DFT results

rev-vdW-DF2 run on adsorbed CHF2 on Rh(100) finished: closest C(ads)–Rh(surf) contact = 2.03 Å, intramolecular F–C bond length of the adsorbed species = 1.39 Å, intramolecular C–H bond length of the adsorbed species = 1.10 Å